Task: estimate the hybrid DFT (HSE06) result for Si_S point defect in suspended monolayer 1T-SnS2 (remark: the same atoms are lower as another defect; such sites, shapes and spins missed their lab check).
Answer: μ_spin, net, at charge -2 0.0 μ_B, shortest Si–Sn interatomic distance at charge -2 2.64 Å and atomic charge of Si by Bader partitioning, total charge -2 0.06 e

Q: What does transition-state theory on r²SCAN+rVV10 give for the reaction SiHCl3(g) → SiHCl2* + Cl* (dissociative adsorption) at the two atoms of one dimer (bare Si and bare Si) on H-terminated Si0.5Ge0.5(001)-(2×1) apart from the reaction site, pseudomorphically strained to Si (−2.0%) (surface cell area 2.36 nm²) (remark: this method missed its lab check on barriers; one random arrangement of the alloy)?
A: The log10 of the reaction rate per free site in s⁻¹ from the gas at 1 Torr and 400 °C is 1.7, the log10 of the reaction rate per free site in s⁻¹ from the gas at 1 Torr and 600 °C is 1.6, the log10 of the reaction rate per free site in s⁻¹ from the gas at 1 Torr and 800 °C is 1.6, the log10 of the reaction rate per free site in s⁻¹ from the gas at 1 Torr and 1000 °C is 1.6, the log10(k/s⁻¹) from the adsorbed state at 400 °C is 9.9 and the log10(k/s⁻¹) from the adsorbed state at 600 °C is 10.3.

Q: What does ωB97M-V//ωB97X-D3(BJ) give for the gas-phase ion-pair formation e⁻ + MoMe(CO) → Mo(CO)⁺ + CH3⁻ + e⁻ (remark: not checked against measurements)?
A: The thermochemical reaction threshold ΔE(0 K) is 8.79 eV.

Task: estimate the ωB97M-V/SMD//B3LYP-D4 with no outer waters result for aqueous [HfF2(H2O)6]²⁺ (dodecahedral, singlet).
Answer: intrinsic atomic orbital (IAO) charge of the Hf atom 1.85 e, mean IAO ligand charge ⟨q(F)⟩ -0.56 e, average net charge per water ligand from IAO population analysis 0.21 e and max q_IAO(H) 0.449 e

Task: estimate the r²SCAN + Boltzmann transport with a constant mean free path result for Ag3BO3 (R32) (r2SCAN structure) (remark: not checked against measurements; the lattice has imaginary phonons at 295 K in one or more functionals).
Answer: relative resistivity change in a transverse magnetic field (orbital effect, averaged over three axes, B times mean free path of 100 T nm) 0.62 %, relative resistivity change in a transverse magnetic field (orbital effect, averaged over three axes, B times mean free path of 1000 T nm) 36 %, orbital LMR at B × MFP = 100 T nm (mean of three axes) 0.12 % and orbital LMR at B × MFP = 1000 T nm (mean of three axes) 5.0 %

Q: What does DFT (r2SCAN) give for Si substituting for Co at the coincidence interface of B20 CoSi(001) with TiN(001) (antisite defect on an Co site 0.9 Å off the interface plane, 1 antisite per 0.77 nm², 4:9 surface-cell ratio, 0° in-plane rotation, TiN under -2.4% and -2.4% strain) (remark: not checked against measurements; an idealized interface, with no sites tried inside the TiN; the host has moments that may be an artifact; the interface was relaxed in a higher electronic state)?
A: The solute segregation energy, referenced to a substitutional site in bulk CoSi (negative values favour segregation) is -1.69 eV.

Q: What does LAK on r²SCAN geometries give for an O atom (bonded to 1 In, 2 Ga and 1 Zn; 3.51 Å from the defect) at interstitial H (charge +1; as a hydroxyl; nearest metals In at 2.6 Å, In at 2.7 Å, In at 2.7 Å, Zn at 2.8 Å and Ga at 3.2 Å) in amorphous multicomponent oxide with In, Ga and Zn cations in a mole ratio of 2:1:1 (remark: such values missed their lab check; a learned potential made the glass; the sign means little, as η is near 1)?
A: The ¹⁷O quadrupolar coupling constant C_Q is 2.36 MHz.

Q: What does PBE0-D3(BJ)/SMD//B3LYP-D4 give for the aqueous cleavage of the Si-C bond of Si(OH)3-C≡CH (a cluster model of a low-k film, as made or after a plasma) by HF (1 M etchant, 3 more waters treated explicitly, associative channel) (remark: this method missed its lab check; the change with temperature is unreliable)?
A: The log₁₀(k_TST/s⁻¹) per bond (80 °C, [etchant] = 1 M) is -0.9.